Simulation summary

vdW-DF-C09 gives SbPSe4 (space group P-1, triclinic) a hole mass (harmonic mean over directions) of 1.030 m_e. SevenNet-l3i5 (machine-learned potential) gives Zr6RuSi2 (space group P-62m, hexagonal) a shear modulus (Hill average) of 40.14 GPa, a Young's modulus (Hill average) of 108.2 GPa, an elastic constant C11 of 189.2 GPa, an elastic constant C12 of 101.4 GPa, an elastic constant C13 of 98.37 GPa and an elastic constant C33 of 125.8 GPa.